Calculated properties

r²SCAN+rVV10 gives neutral platinum on the nickel site (site 2 of 3) in PtNi3O6 (space group R3) (40-atom cell) a M_tot per cell of 4 μB and a max. atomic spin moment ms of 1.634 μB. r²SCAN+rVV10 gives potassium-site cesium in K2NaMnCl6 (space group I4/m) (1 in 6) a M_tot per cell of 12 μB and a max. atomic spin moment ms of 3.739 μB. GGA-PBEsol gives strontium-site bismuth in cubic perovskite SrSiO3 (1 in 8) (remark: doubtful) a M_tot per cell of 0.406 μB and a max. atomic spin moment ms of 0.023 μB. optB86b-vdW gives a neutral lead vacancy in K2PbSeTe (space group P21/m) (40-atom cell) (remark: doubtful: the moment doesn't fit the electron count, so bands are partly filled on this k-mesh) a M_tot per cell of 0.880 μB and a max. atomic spin moment ms of 0.302 μB. DFT-LDA predicts that a neutral arsenic vacancy (next to 4 In) in In2Al3PAs4 (space group R3m) (40-atom cell) (remark: doubtful) has a M_tot per cell of 0.407 μB and a max. atomic spin moment ms of 0.048 μB. r²SCAN predicts that neutral interstitial sodium in Na5H4F (space group R-3m) (30-atom cell) (remark: doubtful) has a M_tot per cell of 0.125 μB and a max. atomic spin moment ms of 0.007 μB. GGA-PBEsol gives magnesium-site silver in MgFePd6 (space group P4/mmm) (1 in 4) (remark: doubtful) a M_tot per cell of 16.43 μB. GGA-PBEsol gives a neutral In vacancy (site 1 of 2) in Y3Sc2In3N8 (space group C2/m) (32-atom cell) (remark: doubtful: the moment doesn't fit the electron count, so bands are partly filled on this k-mesh) a M_tot per cell of 1.594 μB and a max. atomic spin moment ms of 0.251 μB.